{"formula": "Li₂BiInS₄", "sg": "C2/c", "xc": "r2SCAN", "computed direct gap E_g^dir [eV]": 1.60}
{"formula": "cinnabar (mercury(II) sulfide)", "experiment": "band gap = 2.1 eV (cinnabar (alpha), direct)", "xc": "HSE06", "computed direct gap E_g^dir [eV]": 2.55}